DFT results

Within harmonic transition-state theory on optB88-vdW//rev-vdW-DF2, CCCHCHCO(ads) → CCHCHCC(ads) + O(ads) on the Rh(100) surface (remark: the same calculation in rev-vdW-DF2 missed its lab check on barriers) is found to have a log10(k_1/s⁻¹), forward step, T = 200 °C of 1.2, a log10(k_1/s⁻¹), forward step, T = 300 °C of 3.3, a log10(k_1/s⁻¹), forward step, T = 400 °C of 4.7 and a log10 k_b (s⁻¹ per site, unit coverages) at 300 °C of 5.3. Within harmonic transition-state theory on RPBE//rev-vdW-DF2, chd* → cyclo[CH2CHCHCHCHCH]* + H* on Ru(0001) at a CH2CHCH2 precoverage of 2.9 nm⁻² (1.02 nm² cell, chd: 1,3-cyclohexadiene) (remark: may be too fast, as any rise to the separated fragments isn't counted; the reactant is unbound in this method, so this means little) is found to have a log10(k_1/s⁻¹), forward step, T = 200 °C of 10.8, a log10(k_1/s⁻¹), forward step, T = 300 °C of 11.2 and a log10(k_1/s⁻¹), forward step, T = 400 °C of 11.5. Within harmonic transition-state theory on optB88-vdW//rev-vdW-DF2, the reaction Ir(MeCp)(cod)* + O* → Ir(cod)* + cyclo[C(CH3)(O)CHCHCHCH]* on Ir(211) (cod: 1,5-cyclooctadiene) (remark: the same calculation in rev-vdW-DF2 missed its lab check on barriers; an adsorbate's ring lies on the surface, and has nearly left its metal; the saddle is only one stage's, and another may be higher; a much lower path may exist; DFT didn't follow the whole path) is found to have a log10 k_fwd (s⁻¹ per site, unit coverages) at 200 °C of -16.5, a log10 k_fwd (s⁻¹ per site, unit coverages) at 300 °C of -11.4 and a log10 k_fwd (s⁻¹ per site, unit coverages) at 400 °C of -7.8. Within harmonic transition-state theory on rev-vdW-DF2, the reaction HCOOH* → HCO* + OH* on Mo(110) precovered with 4.5 N(CH3)2 per nm² (1.12 nm² cell) (remark: this method missed its lab check on clean surfaces' barriers; the layer rearranges into a higher form than its reference, and a lower one may exist) is found to have a log10(k_1/s⁻¹), forward step, T = 200 °C of 8.0, a log10(k_1/s⁻¹), forward step, T = 300 °C of 8.8, a log10(k_1/s⁻¹), forward step, T = 400 °C of 9.4 and a log10 k_b (s⁻¹ per site, unit coverages) at 300 °C of -3.7.